r2SCAN meta-GGA gives weberite-type La3TaO7 [Cmcm] a G-modulus of 72 GPa and a Young modulus of 183 GPa.